Computed values

- reaction Rh(cyclo[CCH2CH2CHCHCH2CH2CH])(acac)* → Rh(acac)* + cyclo[CCH2CH2CHCHCH2CH2CH]* on Rh(211), acac: acetylacetonate: RPBE//rev-vdW-DF2 (remark: the barrier may be far too high, as the path may not begin at the reactant's lowest pose; DFT didn't follow the whole path) activation energy (E_a) relative to the adsorbed reactant state 0.29 eV
- the Σ29 (730)[001] symmetric tilt grain boundary in rock-salt TiN: r²SCAN (remark: not checked against measurements) work of separation into two free surfaces 2.17 J m⁻²
- gas-phase reaction HfCp2Cl2 + cyclo[OSiH2OSiH2] → Hf(OSiH2OSiH2Cl)Cp2Cl, second reactant: a molecular model of a siloxane ring of two Si; surface modeled: silica: transition-state theory with Eckart tunneling on r2SCAN-D4//ωB97X-D3(BJ) (remark: not checked against measurements; overstated, as the saddle lies below the reactants) log₁₀ of the second-order rate constant (cm³ molecule⁻¹ s⁻¹) in the infinite-pressure limit at 100 °C -13.7, log₁₀ of the second-order rate constant (cm³ molecule⁻¹ s⁻¹) in the infinite-pressure limit at 200 °C -14.1, log₁₀ of the second-order rate constant (cm³ molecule⁻¹ s⁻¹) in the infinite-pressure limit at 300 °C -14.4, log₁₀ of the second-order rate constant (cm³ molecule⁻¹ s⁻¹) in the infinite-pressure limit at 400 °C -14.5
- amorphous HfO2 surface bearing 6.7 OH groups per nm², dichlorobis(cyclopentadienyl)hafnium adsorbed on a full inhibitor layer of bis(dimethylamino)dimethylsilane (bound by SiMe2(NMe2)2 + H* → SiC4H12N* + C2H7N; 1.7 per nm²), 1.19 nm² surface unit cell: rev-vdW-DF2//r2SCAN+rVV10 (remark: not checked against measurements; one patch of a glass that a learned potential made) adsorption energy for molecular (undissociated) adsorption, negative if favorable -0.61 eV
- gas-phase reaction Al(N(CH3)2)2(iPr-amd) → Al(CH3CH(CH2)NC(CH3)NCH(CH3)CH3)(N(CH3)2) + HN(CH3)2, iPr-amd: N,N'-diisopropylacetamidinate: PBE0-D3(BJ) magnitude of the imaginary frequency at the transition state 849 1/cm, C-H separation at the saddle point for the dissociating bond 1.66 Å, Al-N separation at the saddle point for the dissociating bond 1.961 Å, d_TS(N-H), forming bond 1.173 Å
- (N2)_i in amorphous In–Ga–Zn–O (In:Ga:Zn = 5:1:6), site adjoining a void, optimized at q = 0 to molecular N2, one N with no M–N bond, the other with a 2.32 Å bond to Zn, ε_F at the CBM, chemical potential from N2 gas: HSE06 (relaxed in HSE06) (remark: a learned potential made the glass; not checked against measurements; without dispersion; one site in one model) E_form, charge state 0 1.59 eV
- ordered Hf0.5Zr0.5O2 (Pc), Al-on-Zr substitution, polar orthorhombic phase, Hf and Zr in alternate (001) planes, charge 0, spin 1/2, about C1 symmetry, nucleus: Al with 6 O at 1.92 to 2.00 Å, part of the defect, 1.97 Å from the atom with the most spin: PBEsol on HSE06 geometries (remark: a lower, rearranged state exists; the isotropic part lacks core polarization) ²⁷Al Fermi contact coupling A_iso -22.3 MHz, b(²⁷Al) = (A_∥ − A_iso)/2 0.69 MHz
- bare (110) face of RuAl, Cl atom (in Cl2MoO2; bonded to Mo, and to Ru of the surface) of reacted MoO2Cl2 (split into Cl2MoO (on Al and Ru) and O (on Al and Ru)), θ = 1.00 nm⁻²: r2SCAN ΔSCF on r2SCAN+rVV10 geometries (remark: its lab check passed, but had no case like this; other products may be lower) Cl 2p3/2 XPS peak position on a Fermi-referenced binding-energy scale calibrated with one measured line 198.77 eV